DFT results

1. LaNiZn4 in P-6m2: DFT-r2SCAN imaginary part of the interband dielectric function at 0.5 eV 102, imaginary part of the interband dielectric function at 0.75 eV 53, imaginary part of the interband dielectric function at 1 eV 29, imaginary part of the interband dielectric function at 1.25 eV 22, imaginary part of the interband dielectric function at 1.5 eV 18, imaginary part of the interband dielectric function at 2 eV 16
2. Nb5Ru6Ge in Immm: DFT-r2SCAN imaginary part of the interband dielectric function at 0.5 eV 59, imaginary part of the interband dielectric function at 0.75 eV 42, imaginary part of the interband dielectric function at 1 eV 39, imaginary part of the interband dielectric function at 1.25 eV 38, imaginary part of the interband dielectric function at 1.5 eV 37, imaginary part of the interband dielectric function at 2 eV 34
3. Ni₆ZrGe₆ in #191: DFT-r2SCAN imaginary part of the interband dielectric function at 3 eV 14, imaginary part of the interband dielectric function at 5 eV 15
4. GaPtSrBa in #160: r2SCAN+rVV10 imaginary part of the interband dielectric function at 0.5 eV 52, imaginary part of the interband dielectric function at 0.75 eV 30, imaginary part of the interband dielectric function at 1 eV 24, imaginary part of the interband dielectric function at 1.25 eV 21, imaginary part of the interband dielectric function at 1.5 eV 13, imaginary part of the interband dielectric function at 2 eV 6.8
5. CuPd₃La₂ in #25: DFT-r2SCAN imaginary part of the interband dielectric function at 0.5 eV 39, imaginary part of the interband dielectric function at 0.75 eV 32, imaginary part of the interband dielectric function at 1 eV 28, imaginary part of the interband dielectric function at 1.25 eV 18, imaginary part of the interband dielectric function at 1.5 eV 14, imaginary part of the interband dielectric function at 2 eV 17
6. Pt₂Rh₃Fe₂ in #65: DFT-r2SCAN imaginary part of the interband dielectric function at 3 eV 14, imaginary part of the interband dielectric function at 5 eV 5.7
7. InAu₈Ag₃ in #10: DFT-r2SCAN imaginary part of the interband dielectric function at 0.5 eV 84, imaginary part of the interband dielectric function at 0.75 eV 33, imaginary part of the interband dielectric function at 1 eV 15, imaginary part of the interband dielectric function at 1.25 eV 8.3, imaginary part of the interband dielectric function at 1.5 eV 6.0, imaginary part of the interband dielectric function at 2 eV 3.8
8. ZrMgP in #129: DFT-r2SCAN imaginary part of the interband dielectric function at 3 eV 14, imaginary part of the interband dielectric function at 5 eV 13
9. Al₃Sc in #194: DFT-r2SCAN imaginary part of the interband dielectric function at 0.5 eV 62, imaginary part of the interband dielectric function at 0.75 eV 56, imaginary part of the interband dielectric function at 1 eV 39, imaginary part of the interband dielectric function at 1.25 eV 32, imaginary part of the interband dielectric function at 1.5 eV 28, imaginary part of the interband dielectric function at 2 eV 30
10. BaAu4Sn4 in C2/m: DFT-r2SCAN imaginary part of the interband dielectric function at 0.5 eV 67, imaginary part of the interband dielectric function at 0.75 eV 59, imaginary part of the interband dielectric function at 1 eV 46, imaginary part of the interband dielectric function at 1.25 eV 32, imaginary part of the interband dielectric function at 1.5 eV 24, imaginary part of the interband dielectric function at 2 eV 17
11. Zn₂PtSr₂ in #12: DFT-r2SCAN imaginary part of the interband dielectric function at 0.5 eV 65, imaginary part of the interband dielectric function at 0.75 eV 42, imaginary part of the interband dielectric function at 1 eV 30, imaginary part of the interband dielectric function at 1.25 eV 21, imaginary part of the interband dielectric function at 1.5 eV 16, imaginary part of the interband dielectric function at 2 eV 11
12. CaNb6Sn6 in P6/mmm: DFT-r2SCAN imaginary part of the interband dielectric function at 0.5 eV 55, imaginary part of the interband dielectric function at 0.75 eV 57, imaginary part of the interband dielectric function at 1 eV 38, imaginary part of the interband dielectric function at 1.25 eV 24, imaginary part of the interband dielectric function at 1.5 eV 24, imaginary part of the interband dielectric function at 2 eV 19
13. Ca2La3Ni2 in C2/m: DFT-r2SCAN imaginary part of the interband dielectric function at 0.5 eV 70, imaginary part of the interband dielectric function at 0.75 eV 55, imaginary part of the interband dielectric function at 1 eV 41, imaginary part of the interband dielectric function at 1.25 eV 30, imaginary part of the interband dielectric function at 1.5 eV 25, imaginary part of the interband dielectric function at 2 eV 15
14. Nb₂Si in #189: DFT-r2SCAN imaginary part of the interband dielectric function at 0.5 eV 70, imaginary part of the interband dielectric function at 0.75 eV 42, imaginary part of the interband dielectric function at 1 eV 28, imaginary part of the interband dielectric function at 1.25 eV 25, imaginary part of the interband dielectric function at 1.5 eV 30, imaginary part of the interband dielectric function at 2 eV 31
15. MnVTa₂ in #123: DFT-r2SCAN imaginary part of the interband dielectric function at 0.5 eV 61, imaginary part of the interband dielectric function at 0.75 eV 47, imaginary part of the interband dielectric function at 1 eV 36, imaginary part of the interband dielectric function at 1.25 eV 28, imaginary part of the interband dielectric function at 1.5 eV 26, imaginary part of the interband dielectric function at 2 eV 22
16. Ga₂RhLa₂ in #12: DFT-r2SCAN imaginary part of the interband dielectric function at 0.5 eV 66, imaginary part of the interband dielectric function at 0.75 eV 44, imaginary part of the interband dielectric function at 1 eV 37, imaginary part of the interband dielectric function at 1.25 eV 29, imaginary part of the interband dielectric function at 1.5 eV 25, imaginary part of the interband dielectric function at 2 eV 15
17. Zn₉Ag₂La in #166: DFT-r2SCAN imaginary part of the interband dielectric function at 3 eV 15, imaginary part of the interband dielectric function at 5 eV 4.7
18. ZnAgLa₂ in #25: DFT-r2SCAN imaginary part of the interband dielectric function at 3 eV 8.2, imaginary part of the interband dielectric function at 5 eV 5.1
19. InHg₂Li₈ in #166: DFT-r2SCAN imaginary part of the interband dielectric function at 3 eV 7.8, imaginary part of the interband dielectric function at 5 eV 3.0
20. ScSe₅ in #63: r2SCAN+rVV10 imaginary part of the interband dielectric function at 3 eV 3.8, imaginary part of the interband dielectric function at 5 eV 6.9
21. Rh₃Pr₂Si in #166: DFT-r2SCAN imaginary part of the interband dielectric function at 0.5 eV 34, imaginary part of the interband dielectric function at 0.75 eV 48, imaginary part of the interband dielectric function at 1 eV 33, imaginary part of the interband dielectric function at 1.25 eV 32, imaginary part of the interband dielectric function at 1.5 eV 31, imaginary part of the interband dielectric function at 2 eV 25
22. ZrMg₂Sc in #99: DFT-r2SCAN imaginary part of the interband dielectric function at 3 eV 12, imaginary part of the interband dielectric function at 5 eV 3.2
23. AlAuCa in #62: DFT-r2SCAN imaginary part of the interband dielectric function at 3 eV 11, imaginary part of the interband dielectric function at 5 eV 4.6
24. Pd₂ScGe₃ in #139: DFT-r2SCAN imaginary part of the interband dielectric function at 3 eV 13, imaginary part of the interband dielectric function at 5 eV 6.5
25. ZnNi₆MgN₂ in #225: DFT-r2SCAN imaginary part of the interband dielectric function at 0.5 eV 60, imaginary part of the interband dielectric function at 0.75 eV 17, imaginary part of the interband dielectric function at 1 eV 13, imaginary part of the interband dielectric function at 1.25 eV 11, imaginary part of the interband dielectric function at 1.5 eV 12, imaginary part of the interband dielectric function at 2 eV 10
26. Au₄AgCu₅ in #47: DFT-r2SCAN imaginary part of the interband dielectric function at 0.5 eV 36, imaginary part of the interband dielectric function at 0.75 eV 13, imaginary part of the interband dielectric function at 1 eV 5.4, imaginary part of the interband dielectric function at 1.25 eV 2.9, imaginary part of the interband dielectric function at 1.5 eV 1.9, imaginary part of the interband dielectric function at 2 eV 6.3
27. Zn₁₂Ag₅La₂ in #166: DFT-r2SCAN imaginary part of the interband dielectric function at 0.5 eV 133, imaginary part of the interband dielectric function at 0.75 eV 91, imaginary part of the interband dielectric function at 1 eV 55, imaginary part of the interband dielectric function at 1.25 eV 32, imaginary part of the interband dielectric function at 1.5 eV 21, imaginary part of the interband dielectric function at 2 eV 20
28. Ru₄NbTa₅ in #12: DFT-r2SCAN imaginary part of the interband dielectric function at 0.5 eV 83, imaginary part of the interband dielectric function at 0.75 eV 46, imaginary part of the interband dielectric function at 1 eV 41, imaginary part of the interband dielectric function at 1.25 eV 41, imaginary part of the interband dielectric function at 1.5 eV 39, imaginary part of the interband dielectric function at 2 eV 32
29. InAu₄ in #12: DFT-r2SCAN imaginary part of the interband dielectric function at 3 eV 7.3, imaginary part of the interband dielectric function at 5 eV 4.7
30. IrY₃C₄ in #71: DFT-r2SCAN imaginary part of the interband dielectric function at 3 eV 12, imaginary part of the interband dielectric function at 5 eV 7.0
31. InHg₂Zr in #123: DFT-r2SCAN imaginary part of the interband dielectric function at 0.5 eV 17, imaginary part of the interband dielectric function at 0.75 eV 21, imaginary part of the interband dielectric function at 1 eV 21, imaginary part of the interband dielectric function at 1.25 eV 21, imaginary part of the interband dielectric function at 1.5 eV 27, imaginary part of the interband dielectric function at 2 eV 37
32. Cu2Au2Ge in C2/m: DFT-r2SCAN imaginary part of the interband dielectric function at 3 eV 12, imaginary part of the interband dielectric function at 5 eV 6.4